Simulation summary

compound, system, theory, remark, result
amorphous In-Ga-Zn-O (In:Ga:Zn = 5:1:6), "In atom (with a share of the trapped electrons; neighbours O at 2.10, 2.29 and 2.31 Å; nearest metal In at 3.26 Å; 1.68 Å from the defect) at an O vacancy holding one H (charge -1; as H on metal; the missing O was bonded to 1 In, 1 Ga and 1 Zn; nearest metals In at 1.7 Å, In at 2.0 Å, In at 2.3 Å, Zn at 2.3 Å and Zn at 3.7 Å)", HSE06 on r²SCAN geometries, "such values missed their lab check, which had only other elements; a learned potential made the glass; the structure isn't a minimum in HSE06; metals trap two of the electrons, and in HSE06 such forms are almost never as stable as charge +1", ¹¹⁵In quadrupolar coupling constant C_Q -275 MHz; asymmetry parameter of the nuclear quadrupole interaction 0.75
polar orthorhombic (Pca21) HfO2, "(011) film at -3% biaxial strain, single domain, axis 1 the long one and 3 along the polarization as counted from fluorite", r²SCAN+rVV10, not checked against measurements, elastic stiffness constant C44 96 GPa; elastic stiffness constant C55 112 GPa; elastic stiffness constant C66 159 GPa
a-SiO2 (4.1 OH/nm²), "band of the Si-O stretch of OH bonded to Si (mixed with the bend of OH bonded to Si; motion of the slab's own bonds; one mode per cell) at the reacting site after the step O-H* + SiCl4 → O-SiCl3* + HCl, 1.5 nm² surface cell", PBEsol, "one small patch, and a learned potential made the glass; the product may have lower forms", mean internuclear distance r of the bonds taking part in the stretch 1.638 Å
amorphous In-Ga oxide (In:Ga = 1:1), "O atom (bonded to 1 In and 2 Ga; 1.61 Å from the defect) at interstitial H (charge -1; as a hydroxyl; nearest metals Ga at 2.4 Å, Ga at 2.5 Å, Ga at 2.5 Å, Ga at 2.8 Å and In at 2.9 Å)", r2SCAN, "such values missed their lab check; a learned potential made the glass; it may ionize in a larger cell; metals trap two of the electrons, and in HSE06 such forms are almost never as stable as charge +1; includes a lasting rearrangement of the glass", C_Q (e²qQ/h) of ¹⁷O 4.02 MHz; asymmetry parameter of the nuclear quadrupole interaction 0.59
Pt(MeCp)Me3 adsorbed on bare C54-TiSi2(001), "coverage 0.64 per nm², intact", r²SCAN+rVV10, "partly dissociated, with a bond stretched by over 18%; the thin slab distorts; the surface is metastable, as it has a lower form; at best metastable, as a reacted form is lower in r2SCAN+rVV10", shortest C-Ti bond length between adsorbate and surface 2.23 Å; shortest Pt-Si bond length between adsorbate and surface 2.41 Å; shortest H-Ti bond length between adsorbate and surface 2.11 Å; largest change in Pt–C bond distance upon adsorption 2.063 Å; largest Δr(C–C) upon adsorption 0.044 Å; largest change in C–H bond distance upon adsorption 0.025 Å
SiO2 on (001) silicon (model 3), Si atom (bonded to 3 O at 1.63 to 1.65 Å and 1 Si at 2.40 Å; 1.5 Å from the defect's centre; 1.3 Å into the amorphous SiO2 from the interface) at an O vacancy (charge 0; 2.7 Å into the amorphous SiO2 from the interface) in a stack, PBEsol ΔSCF on HSE06 geometries, atoms' shifts narrowly missed their lab check; one small model of the interface; the frozen core made Si's shifts 12% too large in test molecules, Si 2p core-level shift relative to the same atom in the defect-free structure -0.60 eV; initial-state contribution to the Si 2p core-level shift relative to the same atom without the defect -0.18 eV; final-state (screening) contribution to the Si 2p binding energy shift relative to the same atom in the defect-free structure -0.42 eV
amorphous In-Ga-Zn oxide (In:Ga:Zn = 1:2:1), "Ga atom (bonded to 5 O at 1.85 to 1.98 Å), defect-free, quenched sample 3", r2SCAN, "such values missed their lab check; a learned potential made the glass; the sign means little, as η is near 1", ⁷¹Ga quadrupolar coupling constant C_Q 12.5 MHz; asymmetry parameter of the nuclear quadrupole interaction 0.92
the fourth transition state in the aqueous cleavage of the Si-N bond of Si(NHSiH3)2F-NHSiH3 (a cluster model of silicon nitride) by F⁻, "3 further explicit waters, etchant at 1 mol/L, associative path; at this point: Si-N breaks", B3LYP-D4/C-PCM, -, length of the Si–N bond to the leaving group 2.474 Å; absolute value of the imaginary frequency 85 cm^-1
amorphous In-Ga-Zn-O (In:Ga:Zn = 4:2:3), "In atom (with a share of the trapped electrons; neighbours O at 2.10, 2.15, 2.17 and 2.29 Å; nearest metal Zn at 3.18 Å; 3.62 Å from the defect) at interstitial H (charge -1; as a hydroxyl; nearest metals Zn at 2.3 Å, Zn at 2.5 Å, Zn at 2.7 Å, In at 2.7 Å and In at 2.8 Å)", r2SCAN, "not checked against measurements; a learned potential made the glass; it may ionize in a larger cell; metals trap two of the electrons, and in HSE06 such forms are almost never as stable as charge +1; without the cell's charged background, about 0.2 eV higher per unit of positive charge; with the core hole its sign may differ", initial-state In 1s binding energy relative to the average for indium in the defect-free film 0.32 eV; change in the atom's initial-state In 1s binding energy on introducing the defect 0.04 eV
B replacing Si at the Σ5 (310) symmetric tilt boundary about [001] in fluorite-structured NiSi2, 1 solute atom per 0.92 nm², RPBE, not checked against measurements; the fracture surfaces are metastable; the cut leaves faces that lie above the crystal's plain ones, "Rice-Wang strengthening energy per solute atom (positive = strengthening, negative = embrittling), solute left at its as-cleaved site 0.28 eV"
clean Si(001)-2×1 with rebonded SB steps, "reaction GeH2(g) → GeH2* (addition to dangling bonds; the Ge atom bridges the two sites) at two neighbouring rebonded atoms at a step's foot (bare Si and bare Si), 4.73 nm² cell", r²SCAN+rVV10, "not checked against measurements; a structure isn't fully relaxed; the steps were kept buckled, though a level form with spins is lower in some methods", "reaction energy ΔE, separated reactants → product -3.47 eV"
α-Al2O3, "nearest-neighbor V_Al–N_O pair, charge -3, spin 1/2, about C1 symmetry, nucleus: Al with 6 O at 1.91 to 1.92 Å, part of the defect, 3.71 Å from the atom with the most spin", DD-PBE0 on HSE06 geometries, the isotropic part lacks core polarization, isotropic component of the aluminum-27 hyperfine interaction -0.32 MHz; axial part b of the aluminum-27 hyperfine interaction (A∥ = A_iso + 2b) 0.42 MHz